Calculated properties

formula; symmetry; method; volumetric mass density [g/cm³]; signed distance to the hull of all other phases (positive above) [meV/atom]; E_coh [eV per atom]
LiAgB₂O₄; I4̄, no. 82; r2SCAN+rVV10; 4.93; 152; 5.60